Lu3YO6 in Pm was studied in GGA-PBEsol, where its density equals 9.290 g/cm³, its mean distance to the nearest neighbour equals 2.210 Å, its lattice constant a equals 5.728 Å, its lattice constant b equals 3.576 Å, its lattice constant c equals 6.195 Å and its β of the conventional cell equals 90.01 °.

Within GGA-PBEsol, Fe4Sb3AsS4 in P1 is found to have a density of 7.073 g/cm³, a mean distance to the nearest neighbour of 2.275 Å, a lattice constant a of 5.788 Å, a lattice constant b of 5.895 Å, a lattice constant c of 5.904 Å and a mean distance from Sb to its 4 nearest neighbours of 2.525 Å.